DFT results

We ran HSE on UHfN2 [R-3m] and found that its computed bandgap energy is 0.00 eV.
We ran HSE on Ra2ZrO4 [I4/mmm] and found that its computed bandgap energy is 4.52 eV.